Simulation summary

| crystal | symmetry | system | experiment | method | remark | result |
|---|---|---|---|---|---|---|
| Zn2AgGa | P4/mmm | - | - | r2SCAN+rVV10 | - | bulk resistivity × MFP, c direction 8.997 10⁻¹⁶ Ω m² |
| Cs2TeCl4I2 | I4/mmm | P = 3 GPa | - | PET-OMat-S (machine-learned potential) | - | mean atomic volume 32.9 Å³/atom |
| Li2CdPbBr6 | R3 | - | - | r2SCAN | - | static εr 14.1 |
| rock-salt CdS | Fm-3m | -0.5% biaxial strain in the (110) plane | unstrained CdS (P63mc): band gap 2.4 eV (295 K) | HSE06 | - | calculated Eg^dir 2.770 eV; E(ε) − E(0) 0.442 meV/atom; half-trace of the in-plane stress tensor (compression negative) -0.702 GPa |
| GaF | Imma | - | - | rVV10 | - | calculated Eg 0.00 eV |
| RuAu | P-3m1 | - | - | HSE06 | - | bulk elastic modulus 203 GPa |
| CdSi | Cmcm | - | - | BLYP | doubtful: it includes the strain energy of another functional's geometry | ΔHf 0.30 eV/atom |
| La2Co4Bi3As | Amm2 | - | - | HSE06 | doubtful: the cell isn't fully relaxed | calculated Eg 0.00 eV |
| CrAl4 | Im-3m | - | - | HISS | - | lowest zone-center optical phonon frequency (negative if imaginary) -36.90 cm^-1 |
| Sr2CdO3 | P-3m1 | - | - | r2SCAN | - | mean atomic volume 15.7 Å³/atom |
| K2TlPO4 | I-42m | - | - | mBJ | - | calculated Eg 5.19 eV |
| Ti2RuSi2 | Immm | biaxial ε∥ = +1.6%, (001) plane | - | PBEsol | - | mean atomic volume 14.8 Å³/atom |